DFT results

formula, symmetry, case, theory, remark, a_iso(¹⁷O) [MHz], A_dip(¹⁷O) (A∥ = A_iso + 2A_dip) [MHz], quadrupolar coupling constant χ of oxygen-17 [MHz], η_Q, spin density integrated over the atom's Voronoi cell [electrons], s-orbital spin population in the atom's PAW sphere [electrons]
polar orthorhombic HfO2, "Pca21, orthorhombic", "nearest-neighbor La_Hf–Mg_Hf pair, charge 0, spin 1/2, about C1 symmetry, nucleus: O with 2 Hf at 2.11 to 2.17 Å and 1 Mg at 2.46 Å, with the most spin", HSE06, the electron may be partly the host's own, -45.0, -120, -13.6, 0.14, 0.794, 0.011